Si3Ge (P-4m2) doped with indium to 3.8×10²⁰ cm⁻³ (1.04% of the silicon sites), ordered alloy, periodic array of neutral dopants, site beside 2 Si and 2 Ge, at the undoped r2SCAN lattice, site symmetry mm2 by r²SCAN (remark: the same calculation in HSE06 missed its lab check; another form is close in energy, and other methods may prefer it) → change in m_opt with SOC relative to without SOC (undoped host, RBA, matched hole density) 8 %